DFT results

formula	space group	functional	result
CeBiNpN2	I4mm	DFT (r2SCAN)	spectral reflectance R(λ) at 450 nm 34 %; spectral reflectance R(λ) at 550 nm 40 %; spectral reflectance R(λ) at 633 nm 44 %; spectral reflectance R(λ) at 650 nm 45 %
YAgMo2O8	P-1	DFT (r2SCAN)	compression modulus 73 GPa
TlInPuCl6	Pc	r2SCAN+U	opposite-spin valence band edge below the VBM 0.09 eV; energy of the other spin channel's band edge above the conduction band minimum 1.10 eV
HfZr5In6	Immm	DFT (r2SCAN)	ΔEf -0.41 eV per atom
Mg2FeRh4Sn	P4/mmm	DFT (r2SCAN)	DOS(EF) 0.21 per eV per atom
BiCo2BP2O10	P2_1/m	r2SCAN+U	stiffness matrix element C11 182 GPa; stiffness matrix element C12 70.5 GPa; stiffness matrix element C13 73.4 GPa; stiffness matrix element C22 236 GPa; stiffness matrix element C23 77.2 GPa; stiffness matrix element C33 196 GPa
MgIr2Al	P4/mmm	DFT (r2SCAN)	unscreened Drude plasma energy 7.17 eV; lowest plasmon energy ħω_pl 19.78 eV; solar absorptance αs (opaque) 37 %; VLT (10 nm film) 33 %; hyperbolic window width 0.00 eV; average interband contribution to Im(ε) in the 800–2500 nm range 6.2
C8H9NOS	P-1	r2SCAN+rVV10	calculated smallest direct gap 3.66 eV
Ba4RhSbO8	Cmmm	DFT (r2SCAN)	conduction-band effective mass 0.87 mₑ
IrSiS	P2_1/c	DFT (r2SCAN)	rigidity modulus 103 GPa; Young's modulus E 256 GPa; Poisson's ratio σ 0.25; theoretical density 8.76 g/cc; hydrostatic bulk modulus 168 GPa; universal anisotropic index 0.33
Bi2MnF12	P1	r2SCAN+U	magnitude of ms(Mn) with SOC 2.44 μ_B; total spin moment (SOC included) 3.00 μB per formula unit
KOCN	R3m	DFT (r2SCAN)	electron density-of-states effective mass 0.67 mₑ; effective density of states in the conduction band at 300 K 1.4e+19 cm^-3; energy distance from the lowest conduction band to the next 3.47 eV; effective mass of a hole (m*h) 4.6 mₑ; hole density-of-states effective mass 7.5 mₑ; valence-band effective DOS at 300 K 5.1e+20 cm^-3
Na4MgNi4O10	P1	r2SCAN+U	effective electron mass at 23° to the a* axis 1.4 mₑ; effective electron mass along a direction 17° from [010] 2.0 mₑ; electron effective mass at 17° from the c axis 3.7 mₑ
CaMg2Ga2N4	Cm	r2SCAN + spin-orbit coupling	hole-band spin splitting 3 meV; conduction-band spin splitting 0.00 meV
(C4H4N2)(C6H2O2F4)	P-1	r2SCAN+rVV10	slope of Eg versus pressure -28.7 meV/GPa; calculated band gap volume deformation potential 0.42 eV; calculated logarithmic volume derivative of the minimum direct bandgap -0.15 eV; hydrostatic bulk modulus 14.6 GPa
H2S	Pbcm	hybrid DFT (HSE06)	calculated Eg 5.68 eV